Computed values

Ag7Zn2Ga2 in Imm2; HSE06 hybrid DFT; density of states within about 0.4 eV of the Fermi energy 0.216 states/eV per atom
cubic Sc3In in #221, Sn atom occupying an In lattice site, 1-in-8 replacement; TPSS; density of states within about 0.4 eV of the Fermi energy 1.435 states/eV per atom
hexagonal Sc4CuC2Sb in #187, neutral Sb on the Cu site, cell size N_atoms = 32; DFT (PBEsol); density of states within about 0.4 eV of the Fermi energy 0.439 states/eV per atom
CuInCrS4 in Imma, Ag substituting for Cu, 1 in 4; r2SCAN meta-GGA; density of states within about 0.4 eV of the Fermi energy 0.502 states/eV per atom; spin polarization near E_F 47.92 %; total magnetic moment per cell 8.212 μB; maximum local spin moment 2.818 μB
trigonal Ba3FeSn2O9 in #164, neutral native O interstitial, cell size N_atoms = 30; SOGGA; density of states within about 0.4 eV of the Fermi energy 0.100 states/eV per atom; spin polarization near E_F 2.73 %; total magnetic moment per cell 7.999 μB; maximum local spin moment 3.135 μB
rhombohedral MnRuFeGa in #160; r2SCAN meta-GGA; density of states within about 0.4 eV of the Fermi energy 0.782 states/eV per atom; maximum local spin moment 3.252 μB
CoCrAs2 in Pmn21, (100) surface, 3.5 Å film; PBEsol+SOC; density of states within about 0.4 eV of the Fermi energy 1.050 states/eV per atom; maximum local spin moment 2.278 μB; maximum on-site orbital magnetic moment (absolute value) 0.024 μB
orthorhombic TaNbWVS8 in #25; rVV10; density of states within about 0.4 eV of the Fermi energy 0.454 states/eV per atom; maximum local spin moment 1.087 μB; energy relative to the composition-weighted average of Ta2WVS8 and Nb2WVS8 in their Pmm2 forms -2.287 meV/atom
cubic Pd2AuBi in #225, Pb atom occupying a Bi lattice site, 1-in-8 replacement; r2SCAN+SOC; density of states within about 0.4 eV of the Fermi energy 0.348 states/eV per atom
monoclinic AgCuSnTe3 in #11, neutral Te on the Sn site, cell size N_atoms = 24; r2SCAN meta-GGA; density of states within about 0.4 eV of the Fermi energy 0.475 states/eV per atom
triclinic Ta3Nb2TiC6 in #1, neutral vacancy on the Nb sublattice (site 1 of 2), cell size N_atoms = 24; r2SCAN meta-GGA; density of states within about 0.4 eV of the Fermi energy 0.255 states/eV per atom
hexagonal MoAl5 in #182, Sn atom occupying an Al lattice site (site 2 of 3), 1-in-30 replacement; HISS; density of states within about 0.4 eV of the Fermi energy 0.155 states/eV per atom
YB6 in Pm-3m; DFT (PBEsol); density of states within about 0.4 eV of the Fermi energy 0.124 states/eV per atom
tetragonal Pd5HgSe in #123, neutral vacancy on the Hg sublattice, cell size N_atoms = 28; HSEsol; density of states within about 0.4 eV of the Fermi energy 0.287 states/eV per atom
tetragonal Sc3Ru2Ni in #123; r2SCAN meta-GGA; density of states within about 0.4 eV of the Fermi energy 0.504 states/eV per atom; G_VRH 63.49 GPa; polycrystalline Young's modulus (Hill) 165.1 GPa; second-order elastic constant C11 259.6 GPa; second-order elastic constant C12 79.09 GPa; second-order elastic constant C13 78.75 GPa
cubic MgTi3C in #221, Pb atom occupying a Mg lattice site, 1-in-7 replacement; MS0; density of states within about 0.4 eV of the Fermi energy 0.578 states/eV per atom